DFT (r2SCAN) run on PtNiSi2 [Pmn21], (100) surface, 3.5 Å film (remark: doubtful) finished: N(E) within ~0.2 eV of EF = 0.515 states/eV per atom
WC run on Mo2AsP [Pmn21] (remark: doubtful: it includes the strain energy of another functional's geometry) finished: formation energy = -0.42 eV/atom
vdW-DF-cx run on TiWN [P3m1, trigonal], Ta on the W site, 1 in 9 finished: N(E) within ~0.4 eV of EF = 0.425 states/eV per atom
DFT (PBE) run on ilmenite-type LiNbO3 [R-3], (11-20) surface, 5.2 Å film finished: ionization energy = 7.10 eV
PET-OMat-S (machine-learned potential) run on ordered GeSe0.5Te0.5 [Cm, monoclinic] finished: formation energy = -0.16 eV/atom
HSE03 run on CdInAlO4 [Imma, orthorhombic], N on the O site (next to 1 Al, 1 Cd and 2 In), 1 in 16 (remark: doubtful) finished: theoretical widest band gap in the vicinity of the Fermi level = 0.974 eV
DFT (LDA) run on PdPt3 [Pm-3m, cubic] finished: mixing energy relative to Pt and Pd in the Fm-3m structure = -26.00 meV/atom
DFT (PBE) run on titanium orthosilicate (TiSiO4) [Pmn21, orthorhombic], As on the O site (next to 1 Si and 2 Ti), 12.5% As finished: total spin magnetic moment of the cell = 1 Bohr magnetons, largest on-site spin moment = 0.348 Bohr magnetons
DFT (PBEsol) run on Ga3As2Sb [Imm2, orthorhombic], S on the As site, 25% S finished: unit-cell parameter a = 4.222 Å, b-axis lattice constant = 12.29 Å, unit-cell parameter c = 5.750 Å, average nearest-neighbor distance at the 4-coordinate dopant site = 2.474 Å, change in average atomic volume = 0.396 %
DFT (PBE) run on indium bismuthide (InBi) [P4/nmm, tetragonal], (100) surface, 12.4 Å film finished: E_surf = 0.40 J/m^2
DFT (LDA) run on CdSnPAs [R3m], neutral Cd vacancy, 28-atom cell, from the pure elements (remark: doubtful: it includes the strain energy of another functional's geometry) finished: defect formation enthalpy ΔHf = 1.58 eV
DFT (r2SCAN) run on ZrTiSe4, sheet finished: E_vac − E_CBM = 5.44 eV
PET-OMat-S (machine-learned potential) run on cubic Laves phase SrIr2, Ag on the Ir site, 1 in 16 finished: substitution energy = -0.02 eV
SevenNet-0 (machine-learned potential) run on ordered ZnSe0.5Te0.5 [P3m1, trigonal], (11-20) surface, 4.2 Å film finished: E_surf = 0.15 J/m^2
revPBE run on GaAlNAs [R3m, rhombohedral], (11-20) surface, 5.3 Å film finished: theoretical Eg^dir = 0.568 eV
HSEsol run on Cd6Zn4S6TeSe3 [P1, triclinic] (remark: doubtful: it includes the strain energy of another functional's geometry) finished: ΔE_mix vs. Cm Cd3Zn2S3Se2 and Cm Cd3Zn2S3Te2 = 0.331 meV/atom
DFT (PBEsol) run on HfZr2S6, neutral S vacancy (next to 1 Hf and 2 Zr) in a sheet, 27-atom cell, from the pure elements finished: defect formation enthalpy ΔHf = 3.05 eV
DFT (PBE) run on GeSi2C2Sn [P3m1], (11-20) surface, 5.2 Å film finished: E_vac − E_CBM = 4.34 eV
DFT (PBE) run on Ti8C5 [R-3m, rhombohedral], neutral C monovacancy (site 1 of 3), 26-atom cell, Ti-rich finished: defect formation enthalpy ΔHf = 0.76 eV
DFT (r2SCAN) run on Ga2AlP2As [P3m1, trigonal], Te on the As site, 1 in 4 (remark: doubtful: it includes the strain energy of another functional's geometry) finished: substitution energy = 1.50 eV
DFT (PBEsol) run on carbon (C), isolated sheet finished: workfunction = 4.41 eV
DFT (PBEsol) run on Cd3SSeTe [Imm2, orthorhombic], (010) surface, 8.9 Å film finished: theoretical Eg^dir = 1.098 eV
DFT (PBE) run on YSc2N3 [C2/m, monoclinic], neutral Y monovacancy, 24-atom cell, from the pure elements finished: defect formation enthalpy ΔHf = 8.89 eV
DFT (PBEsol) run on Al3As2Sb [Imm2, orthorhombic] finished: unit-cell parameter a = 4.131 Å, b-axis lattice constant = 12.39 Å, unit-cell parameter c = 5.838 Å